Calculated properties

When NaCaAs in Pnma is calculated with HSE, the calculated bandgap is 1.85 eV.

We ran HSE on AcThPS3 in P21/m and found that its calculated bandgap is 0.71 eV.

We ran r2SCAN+rVV10 on RbRu2O4F3 in C2 and found that its calculated bandgap is 0.57 eV.

We ran HSE on CsSn2Cl5 in I4/mcm and found that its calculated bandgap is 3.83 eV.